DFT results

cubic Sr₂ZrRuO₆ in No. 225
functional: GGA-PBEsol
density of states N(E) averaged over approximately E_F ± 0.2 eV: 0.260 states/eV per atom
spin polarization near the Fermi level: -80.64 %
shear modulus (VRH average): 88.51 GPa
Young's modulus (Voigt–Reuss–Hill average): 228.4 GPa
c11: 370.7 GPa
c12: 86.58 GPa

In2Al3PAs4 in Imm2, +3% biaxial strain in the (001) plane, other dimensions held
functional: GW (G₀W₀@HSE06)
calculated minimum direct energy gap: 1.697 eV

orthorhombic NaMg₂InSe₄ in No. 39
functional: PET-MAD-S 1.6+D3(BJ) (machine-learned potential)
atomic volume: 27.7 A^3/atom

CsRbH2 in P4/mmm, -1.2% biaxial strain in the (110) plane
functional: LDA
calculated band gap: 2.24 eV